Calculated properties

intermetallic Ag₄Al₃ (Immm, No. 71), neutral Nᵢ, Ag-rich environment, 35 atoms per supercell by r2SCAN+D4 (remark: doubtful: it includes the strain energy of another functional's geometry) => formation energy -0.02 eV
Co₂Fe₂PdPtNi₂ (P2/m, No. 10) by BEEF-vdW => magnetic moment 1.39 μB per atom
intermetallic Mg₆AuBi₂ (P6̄2m, No. 189), neutral Au_Bi, 27-atom supercell, referenced to the pure elements by HSE06 (remark: doubtful: it includes the strain energy of another functional's geometry) => formation energy 0.06 eV
Sn2Mo2S7Te (Cm), Nb substituting for Mo, 1 in 6 by HSE06 => substitution energy -1.29 eV
intermetallic Y₂NiIn (P4/mmm, No. 123) by LDA (remark: doubtful) => mean Fermi velocity 4.084 10⁵ m/s
intermetallic PdAuIn₂ (P3̄m1, No. 164) by MACE-MPA-0 (machine-learned potential) => shear modulus (Hill average) 13.74 GPa, Young's modulus (Hill average) 38.80 GPa, elastic constant C11 76.68 GPa, elastic constant C12 69.82 GPa, elastic constant C13 58.67 GPa, elastic constant C33 149.3 GPa
KAgReBr6 (P312) by MACE-MPA-0 (machine-learned potential) => formation energy -0.80 eV per atom
strontium silver germanide SrAg₄Ge₂ (Cmmm, No. 65), (100) surface plane, d_slab = 11.0 Å by PBEsol => surface energy 1.05 J/m²
Sr₆GeN₂ (C2/m, No. 12) by PET-OMAD-S (machine-learned potential) => volume 30.5 Å³ per atom
intermetallic Zr₂MnCu (P4/mmm, No. 123) by r2SCAN => volume 16.7 Å³ per atom
In5P2As3 (C2), (100) surface, 14.2 Å film by r2SCAN => surface energy 0.92 J/m²
W3VS4Te4 (P3m1) by r2SCAN+rVV10 (remark: doubtful) => density of states within about 0.4 eV of the Fermi level 0.166 states/eV per atom